Computed values

Q: What does TASK give for BaZnS2O8 (P-3)?
A: The directionally averaged hole effective mass (harmonic mean) is 1.847 mₑ.